Computed values

With r2SCAN+rVV10, we obtain for the etch step H(g) → H (on the site's neighbour Si), with the surface's Ge-Si parted (the first reaction of H• near the Si-Si back bond of (*GeH)(*Si)2SiH) on Si0.5Ge0.5(100)-2×1 with one H saturating the dangling bond of each dimer atom (near the site: one Si that starts bonded to Si at 2.35, Ge at 2.38, Ge at 2.40 and Ge at 2.41 Å, 1.22 nm² cell) (remark: one random arrangement of the alloy) a newly formed Si–H bond distance in the product state of 1.51 Å.